Computed values

HSE predicts that Ta3WMo2 (P4/mmm) has a density of states within about 0.2 eV of the Fermi level of 0.607 states/eV per atom.

LDA gives YV2Ga2 (I4/mmm) (at 5 GPa) a density of states within about 0.2 eV of the Fermi level of 0.957 states/eV per atom.

GGA-PBEsol gives GaBiS2 (P2/c) a density of states within about 0.2 eV of the Fermi level of 0.123 states/eV per atom, a shear modulus (Hill average) of 21.16 GPa, a Young's modulus (Hill average) of 57.91 GPa, a Poisson's ratio (Hill average) of 0.369, a longitudinal speed of sound in a polycrystal of 3.981 km/s and a transverse speed of sound in a polycrystal of 1.816 km/s.

PBEsol+SOC predicts that ZrRu4Zn2Ge (P4/mmm) has a density of states within about 0.2 eV of the Fermi level of 0.985 states/eV per atom.

r²SCAN predicts that YIrZn (Cmcm) has a density of states within about 0.2 eV of the Fermi level of 0.438 states/eV per atom, a Drude plasma energy (mean over directions) of 3.807 eV and a resistivity times mean free path, ρλ (mean over directions) of 17.61 10⁻¹⁶ Ω m².

LDA predicts that PtAu2Cu (Cmmm) has a density of states within about 0.2 eV of the Fermi level of 0.335 states/eV per atom and a mean Fermi velocity of 7.825 10⁵ m/s.

WC gives TaMoN (P4/nmm) a density of states within about 0.2 eV of the Fermi level of 0.265 states/eV per atom.

rSCAN gives TaCu2 (I4/mmm) a density of states within about 0.2 eV of the Fermi level of 0.777 states/eV per atom and a mean Fermi velocity of 5.483 10⁵ m/s.

AM05 gives TaNi2 (Cmmm) a density of states within about 0.2 eV of the Fermi level of 1.204 states/eV per atom.

r²SCAN gives CoNiB2 (Amm2) (at 8 GPa) a density of states within about 0.2 eV of the Fermi level of 0.468 states/eV per atom, a mean Fermi velocity of 3.606 10⁵ m/s, a Drude plasma energy (mean over directions) of 5.109 eV and a resistivity times mean free path, ρλ (mean over directions) of 7.883 10⁻¹⁶ Ω m².

HSE gives YCuAl (P-62m) a density of states within about 0.2 eV of the Fermi level of 0.380 states/eV per atom.

HSE06+D3(BJ) predicts that TaMo2S5Se (P3m1) has a density of states within about 0.2 eV of the Fermi level of 0.215 states/eV per atom.

rVV10 predicts that CaLaIn4 (Imm2) has a density of states within about 0.2 eV of the Fermi level of 0.579 states/eV per atom.

LAK gives Sn3Si5 (R3m) (on the lattice of Ge3Si5) a density of states within about 0.2 eV of the Fermi level of 0.188 states/eV per atom.

GGA-PBEsol gives Ca3In2Ge (Cmmm) (remark: doubtful) a density of states within about 0.2 eV of the Fermi level of 0.284 states/eV per atom.

PBEsol+U gives Zr3SnO (Pm-3m) a density of states within about 0.2 eV of the Fermi level of 1.405 states/eV per atom.